First-principles data

When gaseous CoCp(PF3) (name: (cyclopentadienyl)(trifluorophosphine)cobalt) is calculated with binary-encounter-Bethe (BEB) theory on G0W0 levels//ωB97X-D3(BJ) (remark: not checked against measurements), the Maxwellian electron-impact ionization rate coefficient at Te = 2 eV is 7.7e-16 m³/s, the Maxwellian electron-impact ionization rate coefficient at Te = 3 eV is 4.8e-15 m³/s, the Maxwellian electron-impact ionization rate coefficient at Te = 5 eV is 2.7e-14 m³/s and the Maxwellian electron-impact ionization rate coefficient at Te = 10 eV is 1.4e-13 m³/s. When the elementary step Mo(CO)₂* → Mo(CO)* + CO* on Mo(110) at an C precoverage of 11.6 nm⁻² (1.12 nm² cell) is calculated with optB88-vdW//rev-vdW-DF2 (remark: this method puts whole depositions too far uphill; the surface itself rearranges; the layer rearranges into a lower form than its reference; the layer has a lower arrangement that the search missed; the search may have missed a lower arrangement of the layer; may include a further rebuilding of the surface), the ΔE_rxn (species adsorbed separately) is 0.51 eV. We ran r²SCAN ΔSCF on r²SCAN+rVV10 geometries on a C atom (in C8H12Pt; bonded to 3 C) of reacted Pt(MeCp)Me3 (split into C9H15Pt (on N and Si) and H (on N)) on bare β-Si3N4(0001) (coverage 0.67 per nm²) (remark: its lab check passed, but had no case like this; the surface is metastable, as it has a lower form; other products may be lower; less sure, as electrons probably drifted into a level that the hole pulls down) and found that its EB(C 1s) (adsorbate-free surface E_vac = 0, calibrated to one experimental line) is 290.60 eV. When a defect pair of O on the P site and S on the P site (O(P)–S(P)) in cubic GaP (charge +1, spin 1/2, about Cs symmetry, nucleus: P with 4 Ga at 2.34 to 2.37 Å, 6.03 Å from the atom with the most spin) is calculated with DD-PBE0 on HSE06 geometries (remark: this charge is never the stable one; the isotropic part lacks core polarization), the isotropic hfcc a(³¹P) is 20.6 MHz and the anisotropic part of the ³¹P hyperfine tensor, (A∥ − a_iso)/2 is 4.30 MHz. We ran HSE06 hybrid DFT on a defect pair of Sr on the Hf site and an interstitial H atom (Sr(Hf)–Hᵢ) in HfZrO₄ (Pc, monoclinic) (an ordered alloy, in its lowest form at each charge) (remark: not checked against measurements) and found that its ΔE^f (q = -3, EF = Ev, hydrostatic, ΔV/V0 = -1.5%) is 357 meV, its ΔE^f (q = -3, EF = Ev, hydrostatic, ΔV/V0 = +1.5%) is -334 meV, its ΔE_form (-2% biaxial strain, (001) plane, q = -3, EF at VBM) is 378 meV, its ΔE_form (+2% biaxial strain, (001) plane, q = -3, EF at VBM) is -384 meV, its strain-induced shift in formation energy for charge state q = -3 with EF at the valence band maximum, uniaxial stress along [100], ε = -1% is 7 meV and its strain-induced shift in formation energy for charge state q = -3 with EF at the valence band maximum, uniaxial stress along [100], ε = +1% is -14 meV. When an O vacancy with added H near the interface of GeO2 on Ge(001) (0.4 Å into the amorphous GeO2 from interface 1) is calculated with HSE06 hybrid DFT (remark: one site in one model; the passivant doesn't stay bonded at the defect; not checked against measurements), the H binding energy at fixed charge state q = +2 (free-atom reference, positive = bound) is 1.84 eV, the H binding energy at fixed charge state q = 0 (free-atom reference, positive = bound) is 2.15 eV, the H binding energy at fixed charge state q = -1 (free-atom reference, positive = bound) is 3.02 eV, the binding energy relative to an isolated H atom with the Fermi level at Ge midgap (positive = bound) is 2.35 eV and the binding energy Eb with respect to a free H atom (EF at the Ge CBM, Eb > 0 if bound) is 2.68 eV. When the dissociation of adsorbed WO₂Cl₂ into adsorbed WOCl₂ and O on I-covered, Si-terminated tetragonal WSi₂(112) (5.6 I nm⁻²) (1.24 nm² cell) is calculated with r²SCAN+rVV10//rev-vdW-DF2 (remark: the same calculation in rev-vdW-DF2 missed its lab check on clean surfaces' barriers; the surface itself rearranges; the layer rearranges into a lower form than its reference; an adsorbed state may be short-lived; counts from the reactant's rearranged layer; the top may be too high, as its layer is in a higher form than the reactant's; may include a further rebuilding of the surface), the forward barrier Ea,fwd, referenced to the adsorbed reactant is 0.79 eV. We ran r²SCAN+rVV10 on a zero-bias MIM junction of FE ZrO₂(001) (Pca2_1) with Mo(110) on both sides (10 cation planes thick, bcc Mo strained to fit the film, abrupt single-domain model, polarization counted from cubic fluorite) (remark: this method missed its lab check; includes any change in the interface's bonding) and found that its electron barrier with polarization pointing away from the electrode minus that with it pointing toward the electrode is 0.03 eV and its screening length λ_eff is 0.003 angstrom. When SiH₃N(CH₃)₂* dissociation into SiH₂N(CH₃)₂* and H* on Si-terminated Mo₃Si(110) with 16.3 preadsorbed O atoms per nm² (1.35 nm² cell) is calculated with RPBE//rev-vdW-DF2 (remark: the surface itself rearranges; counts from the reactant's rearranged layer; the top may be too high, as its layer is in a higher form than the reactant's; the search may have missed a lower arrangement of the layer; may include a further rebuilding of the surface; any barrier to entering the layer is left out), the ETS − E(gas-phase reactant) is 0.51 eV. When CO adsorbed on Al/Cu-terminated θ-CuAl₂ (101) slab is calculated with detailed balance with unit sticking on r²SCAN+rVV10//rev-vdW-DF2 (remark: the same calculation in rev-vdW-DF2 missed its lab check on binding energies), the base-10 logarithm of the desorption rate constant in s⁻¹ at 200 °C is 8.9, the base-10 logarithm of the desorption rate constant in s⁻¹ at 300 °C is 10.2 and the base-10 logarithm of the desorption rate constant in s⁻¹ at 400 °C is 11.1. We ran HISS on Tc on the Zr site (Tc(Zr)) in monoclinic ZrO₂ (net spin 2 μB at charge -3 and 1 μB at charge -4, in a metastable form at charge -4) (remark: one charge is never the lowest (negative U); the spin is unsure; a lower electronic state was found; one charge would lose its carrier to a band; such barriers missed their lab check, and real ones can be far lower) and found that its classical activation energy for electron capture at charge -3, from the CC diagram is 0.39 eV and its non-radiative electron-capture barrier by Marcus theory, starting from charge state -3 is 0.34 eV. When Cu on the Ti site (Cu(Ti)) in anatase TiO₂ (net spin 3 μB at charge 0 and 2 μB at charge -1) is calculated with HSE06 + one-dimensional multiphonon theory (remark: the same atoms are lower as another defect; the host also self-traps holes; from an extrapolated curve; near or past the s-wave limit, so it only shows fast capture; such values missed their lab check badly, and real capture can be far faster), the hole capture cross-section σp at 300 K via direct multiphonon emission, defect charge q = -1 before capture is 2e-14 cm², the hole capture cross-section σp at 150 K via direct multiphonon emission, defect charge q = -1 before capture is 4e-14 cm², the hole capture cross-section σp at 450 K via direct multiphonon emission, defect charge q = -1 before capture is 1.3e-14 cm², the Cp (300 K, direct multiphonon capture, defect charge q = -1 before capture) is 1.9e-07 cm³/s and the activation energy of the hole capture cross section near 300 K for charge state -1 is -0.03 eV. When the gas-phase oxidative addition of CH₄ to Ru(CH₂CHCH₂)₂ to form RuH(CH₂CHCH₂)₂(CH₃) is calculated with PBE0-D3(BJ)//ωB97X-D3(BJ) (remark: the same calculation in ωB97M-V missed its lab check on activation energies), the enthalpy change at 298 K from the separated reactants to the singlet activated complex of step 2 of 2 is 20.1 kJ/mol. We ran r2SCAN meta-GGA on vacancy-containing Hf₀.₅Zr₀.₅O₂, antipolar o-phase (Pbca), 3.12% of O lattice sites unoccupied without compensation (clamped to the polar phase's (111) plane at 0% biaxial strain, in its own lowest orientation, one quasi-random Hf16Zr16O62 cell) (remark: not checked against measurements) and found that its relative energy (polar Pca2_1 film = 0) is -14.5 meV per formula unit. When a recoil event initiated on the silicon sublattice of Si₂N₂O (sinoite structure, axes c < b < a, bonded to 3 N and 1 O, 200-atom cell at 0 K, kicked along [-1 -0.34 0.94], 36° from pointing at a bonded neighbour, on a line that passes 0.9 Å from the N atom 3.8 Å ahead, one trajectory after a recoil of 32.6 eV) is calculated with r²SCAN molecular dynamics, the distance of the primary knock-on atom (PKA) from its initial position at 37.44 fs is 3.32 angstrom, the distance of the primary knock-on atom (PKA) from its initial position at 56.47 fs is 4.07 angstrom, the distance of the primary knock-on atom (PKA) from its initial position at 81.71 fs is 4.50 angstrom, the distance of the primary knock-on atom (PKA) from its initial position at 124.68 fs is 5.10 angstrom, the distance of the primary knock-on atom (PKA) from its initial position at 185.62 fs is 5.71 angstrom and the distance of the primary knock-on atom (PKA) from its initial position at 276.77 fs is 5.35 angstrom. We ran HSE06 on r²SCAN geometries on a Ga atom (bonded to 4 O; to 5 O without the defect; 3.73 Å from the defect) at an O vacancy with one H 3.9 Å away (charge +1; as H on metal; the missing O was bonded to 3 Ga; the metals nearest to the vacant site are Ga at 1.8 Å, Ga at 2.1 Å, Ga at 2.4 Å, Ga at 2.9 Å and Ga at 3.2 Å) in amorphous gallium zinc oxide with an atomic Ga:Zn ratio of 5:1 (remark: such values missed their lab check; a learned potential made the glass) and found that its nuclear quadrupole coupling constant C_Q of ⁷¹Ga is 16.2 MHz. We ran GGA-PBEsol on titanium segregated at the Ir(111)∥TiN(001) coincidence interface (one solute atom per 1.02 nm², matched at 16:11 surface cells, rotated by 4.3°, TiN strained by 3.6% and 0.3%) (remark: the same calculation in r2SCAN missed its lab check; an idealized interface, with no sites tried inside the TiN) and found that its Rice-Wang strengthening energy per solute atom (positive = strengthening, negative = embrittling), solute remaining on the Ir surface is -0.07 eV. When RuO₃(ads) → RuO₂(ads) + O(ads) on RuAl(110) with mixed Al/Ru termination is calculated with harmonic transition-state theory on rev-vdW-DF2 (remark: this method missed its lab check on barriers; the barrier may be far too high, as the top wasn't joined to the reactant; no saddle, as the path falls straight to the products), the log10 of the rate constant of the forward reaction in s⁻¹ at 200 °C is 8.4, the log10 of the rate constant of the forward reaction in s⁻¹ at 300 °C is 9.1, the log10 of the rate constant of the forward reaction in s⁻¹ at 400 °C is 9.6, the log10 of the backward rate constant in site⁻¹ s⁻¹ at 300 °C and unit coverages is 3.8 and the log10 of the probability of reaction per surface impingement from the gas at 300 °C is 0.0. When a single Au adatom on monolayer h-BN under 3% of biaxial tension is calculated with HSE06+D3(BJ)//r²SCAN+rVV10 (remark: the same calculation in r2SCAN+rVV10 missed its lab check on metal adatoms), the adsorption energy referenced to the isolated gas-phase atom (negative if bound) is -0.350 eV. We ran transition-state theory on r²SCAN+rVV10 on the reaction As-Se + H2 → As-H + H-Se of one molecule with one As-Se bond in a-As₂Se₃ (at one 2.42 Å bond picked as typical, with the attacked As bonded to 3 Se, and the leaving Se to 2 As at an angle of 91° to the bond) (remark: not checked against measurements; a learned potential made the glass; may be several orders of magnitude too high; the attacked bond doesn't fully break; no tunnelling or back reaction) and found that its log₁₀ of the elementary-step rate constant in s⁻¹ once the molecule has reached the bond, at 25 °C is -15.3 and its common logarithm of the rate per bond in s⁻¹ at sorption equilibrium with 1 bar of gas at 25 °C is -22.0. We ran HSE06 on r²SCAN+rVV10 geometries on La/W co-substituted Pca2₁ ZrO₂ (La on 6.25% of cation sites, W on 3.12% of cation sites) (stress-free, one quasi-random Zr29La2WO64 cell) (remark: not checked against measurements) and found that its theoretical band-gap energy (counting any defect levels) is 4.05 eV. We ran ωB97X-D3(BJ) on gaseous Mo((CH3)3CNH)Cp(CO)2 and found that its permanent dipole moment is 4.03 D. We ran rev-vdW-DF2//r²SCAN+rVV10 on the etch reaction CaF2(s) + 2 PMe3(g) → CaF2(PMe3)2(g) of crystalline CaF₂ (Fm-3m) (remark: only r2SCAN+rVV10 has a lab check's verdict) and found that its overall reaction energy, normalised to the number of atoms removed is 2.63 eV. We ran r²SCAN + transition-state theory with a kT/h prefactor on an N vacancy near the interface of SiO₂ on polar GaN surfaces (5.9 Å into the GaN from interface 2, the N face, (000-1), of GaN against SiO2, total charge +1, reaction: the N vacancy + H2 → 2 H on its cations) (remark: one path at one site in one model; the H2 is bound to the site; not checked against measurements) and found that its log10 kr (s⁻¹, ZPE-corrected, T = 125 °C) is -10.4 and its log10 kr (s⁻¹, ZPE-corrected, T = 400 °C) is -0.7. We ran r²SCAN+rVV10 on the etch step CH2F2(g) → CH2F (on 1 O and 1 Sr) + F (on 2 Sr), with the surface's Ti-O and Sr-O parted (CH2F2 breaking its C-F bond) on bare SrO-terminated tetragonal SrTiO₃(001) (1.21 nm² cell) and found that its Bader atomic charge of the reacting strontium atom in the transition-state structure is 1.63 e, its Bader atomic charge of the reacting oxygen atom in the transition-state structure is -1.23 e, its Bader atomic charge of the reacting carbon atom in the transition-state structure is 0.87 e and its Bader atomic charge of the reacting fluorine atom in the transition-state structure is -0.64 e. When an O atom (bonded to N, and to Al of the surface) of intact adsorbed NO on clean Al(111) surface (coverage 0.91 per nm²) is calculated with r²SCAN ΔSCF on r²SCAN+rVV10 geometries (remark: its lab check passed, but had no case like this; at best metastable, as a reacted form is lower), the BE(O 1s) relative to the Fermi edge with single-line experimental calibration is 530.33 eV. We ran r2SCAN meta-GGA on Si3Ge (P-4m2) with In on 3.12% of the Ge sites (3.8×10²⁰ cm⁻³) (ordered alloy, periodic array of neutral dopants, at the undoped r2SCAN lattice, no spin-orbit coupling) (remark: the same calculation in HSE06 missed its lab check) and found that its free-hole optical mass m_opt is 0.348 m₀ and its unscreened Drude plasma energy is 1.22 eV. We ran r²SCAN+rVV10 on a ZrO₂(100) thin-film capacitor (tetragonal P42/nmc phase, Pt(110) electrodes, short-circuited) (8 cation planes thick, clamped to the polar phase's lattice, pseudocubic indices, fourfold axis in the plane along the polar phase's long axis, fcc Pt strained to fit the film, abrupt single-domain model, at the wider of its two interfaces) (remark: not checked against measurements; the electrode is strained by up to 5.3%; an electrode reconstructed) and found that its interlayer spacing between the last cation layer of the film and the first electrode layer is 2.66 angstrom, its buckling Δz of the first electrode plane is 0.80 angstrom, its Q_Bader/A of the electrode's nearer half is -0.37 e/nm², its ⟨q_Bader⟩ of the film's outermost O atoms is -1.16 e and its maximum height of the film's O atoms above its outermost cation plane is 1.06 angstrom. We ran HSE06 on r²SCAN geometries on a Ga atom (bonded to 4 O at 1.83 to 1.90 Å) in amorphous 2:3:1 indium-gallium-zinc oxide (defect-free, quenched sample 5) (remark: such values missed their lab check; a learned potential made the glass) and found that its nuclear quadrupole coupling constant C_Q of ⁷¹Ga is 11.7 MHz. When the reaction Cu* + pyridine(g) → Cu(py)* (py = pyridine) at a top Cu atom (originally bonded to 3 Br) on CuBr (110) (1.78 nm² cell) is calculated with rev-vdW-DF2//r²SCAN+rVV10 (remark: not checked against measurements; the whole slab distorted, so it may not be the real surface), the ligand uptake energy (negative = exothermic) is -1.02 eV. We ran HSE06 on r²SCAN geometries on an O atom (bonded to 3 In and 1 Zn at 2.08 to 2.22 Å) in amorphous In-Ga-Zn oxide (In:Ga:Zn = 10:1:1) (defect-free, quenched sample 5) (remark: such values missed their lab check; a learned potential made the glass) and found that its ¹⁷O quadrupole coupling C_Q (eQV_zz/h) is -4.48 MHz. When gaseous ZnEt(SiMe3) (name: ethyl(trimethylsilyl)zinc) is calculated with binary-encounter-Bethe (BEB) theory on Hartree-Fock orbitals with an ωB97M-V threshold (remark: this method missed its lab check), the maximum total ionisation cross section by electron impact is 21.0 Å².